DFT results

atomic sulfur (one atom) on free-standing pristine ML 1H-MoS2 was studied in r2SCAN+rVV10 (remark: bonds of the sheet break open; the guest pulls one of the sheet's atoms from its place; the atom probably desorbs more easily than it passes; changing places with one of the sheet's atoms may be far easier), where its ZPE correction to E_a for passing through the sheet, from the adsorbed configuration equals 0.02 eV.
Within r2SCAN+rVV10, one B atom on free-standing monolayer h-BN with a six-atom hole (one ring) whose 6 rim atoms each carry one H (remark: bonds of the sheet break open; a trap on the path costs more to leave; changing places with one of the sheet's atoms may be far easier) is found to have a ZPE correction to E_a for passing through the sheet, from the adsorbed configuration of 0.01 eV.
Within r2SCAN+rVV10, one S atom on free-standing monolayer 1H-WSe2 with one Se vacancy in the upper face (remark: bonds of the sheet break open; the atom probably desorbs more easily than it passes) is found to have a zero-point correction to the barrier to pass through the sheet from where it lands (from above) of -0.02 eV.